| Crystal | System | Functional | Remark | Change in the ferromagnetic slab's spin magnetic moment on monolayer formation [μB per molecule] |
|---|---|---|---|---|
| pristine Co(0001) | ordered monolayer of the carboxylic acid C12H22O2 (R-COOH → RCOO* + ½ H2, R = undec-10-enyl), molecular coverage 4.76 nm⁻², 1 per periodic cell | rev-vdW-DF2 | not checked against measurements; uncertain by about 0.2 μB | -0.1 |